interstitial H in amorphous In-Ga-Zn oxide (In:Ga:Zn = 2:3:1), charge 0, with H bonded to Zn at 1.75 Å, Ga at 2.19 Å, and 2.02 Å from the nearest O by DFT (r2SCAN) (remark: a learned potential made the glass) -> Bader charge of H -0.19 e
one hydrogen atom introduced into the amorphous Ti37Al27C36 structure, in one cell, at the highest saddle of the easiest endless path, with nearby atoms Al 1.66, Ti 1.83, C 2.14 Å away by DFT (r2SCAN) (remark: a learned potential made the glass) -> Bader charge on H -0.78 e, approximate partial volume of H 2.5 Å^3, max. displacement u_max of the host atoms (reached by Al) 0.20 angstrom
substitutional H on an O site in amorphous indium gallium oxide (In/Ga = 3/1), defect charge 0, H bridging two In at 1.87 and 1.92 Å, H to nearest O 2.31 Å by DFT (r2SCAN) (remark: a learned potential made the glass) -> Bader charge of H -0.42 e
an extra H atom in amorphous Cu50Zr50, in one cell, at the most stable site, with nearby atoms Zr 2.04, Zr 2.08, Zr 2.11, Zr 2.11 Å away by DFT (r2SCAN) (remark: a learned potential made the glass) -> Bader charge on H -0.79 e, approximate partial volume of H 1.7 Å^3, change in the cell's magnetic moment on adding H -0.06 μB, max. displacement u_max of the host atoms (reached by Zr) 0.09 angstrom
H at an interstitial site in amorphous In-Ga-Zn oxide (In:Ga:Zn = 5:1:6 at. ratio), charge 0, H coordinated to Zn at 1.74 Å, nearest-neighbour O of H at 2.26 Å by DFT (r2SCAN) (remark: a learned potential made the glass) -> Bader charge of H -0.19 e
ZnS [F-43m], H interstitial at the (111) ISF, in the q = +1 charge state by DFT (r2SCAN) -> Bader charge on H at the most stable fault site -0.03 e, distance between hydrogen and its closest atom at the energetically most favorable site in the fault 1.343 angstrom, Q_Bader(H), far from the fault -0.05 e, nearest-neighbor distance of H far from the fault 1.343 angstrom
H_O (one H on an O site) in amorphous In-Ga-Zn oxide with In:Ga:Zn = 2:1:2, charge 0, H coordinated by Ga at 1.59 Å and Zn at 1.76 Å, nearest-neighbour O of H at 2.61 Å by DFT (r2SCAN) (remark: a learned potential made the glass) -> Bader charge of H -0.41 e
AlRu [Pm-3m], interstitial H (H_i) diffusion, rate-limiting transition state for 3D diffusion, H with 3 Ru and 2 Al neighbors by DFT (r2SCAN) -> Bader charge on H -0.57 e, volume of the H atom's Bader basin 4.0 Å^3
TiSi2 [Fddd], V_Ti–H complex, H coordination: 2 Si + 1 Ti by DFT (r2SCAN) -> Bader charge on H -0.56 e, volume of the H atom's Bader basin 5.4 Å^3
V2AlC [P63/mmc], interstitial H, another low site, H next to 3 Al and 2 V, 1.67 Å from the nearest ideal Al site by DFT (r2SCAN) -> Bader charge on H -0.99 e, volume of the H atom's Bader basin 7.0 Å^3
an O vacancy holding one H in amorphous In-Ga-Zn oxide (In:Ga:Zn = 1:4:1), charge 0, with H bonded to Ga at 1.68 Å, In at 2.02 Å, and 2.60 Å from the nearest O by DFT (r2SCAN) (remark: a learned potential made the glass) -> Bader charge of H -0.44 e
substitutional H on an O site in amorphous indium gallium oxide (In/Ga = 1/5), charge 0, H coordinated by Ga at 1.58 Å and In at 2.10 Å, nearest-neighbour O of H at 2.61 Å by DFT (r2SCAN) (remark: a learned potential made the glass) -> Bader charge of H -0.43 e